Simulation summary

Q: What does r²SCAN give for an O atom (bonded to 1 In, 1 Ga and 1 Zn; 2.73 Å from the defect) at an O vacancy (charge +2; the missing O was bonded to 2 In, 1 Ga and 1 Zn; nearest metals Ga at 2.0 Å, Zn at 2.0 Å, In at 2.2 Å, In at 2.7 Å and In at 2.8 Å) in amorphous InGaZnO4 of low density (5.53 g/cm³) (remark: such values missed their lab check; a learned potential made the glass)?
A: The ¹⁷O quadrupole coupling constant (C_Q) is 5.30 MHz and the η$_{Q}$ is 0.67.